Simulation summary

iridium monosilicide (#62), Cr solute, chemical-potential range limited by precipitation of the pure elements or by vacancies forming spontaneously, without other compounds as competing phases; r²SCAN (remark: this method missed its lab check); equilibrium activation energy of diffusion by Ir vacancies, from its most stable site (Ir-rich) 4.86 eV; equilibrium activation energy of diffusion by Ir vacancies, from its most stable site (Si-rich) 3.37 eV